Compound & Symmetry & Functional & Calculated Eg^dir [eV] \\
\hline
PdCs2C2 & P-3m1 & GW (G0W0 from PBE) & 2.406 \\
ZnCd2SeTe2 & Imm2 & HSE06@PBE & 1.493 \\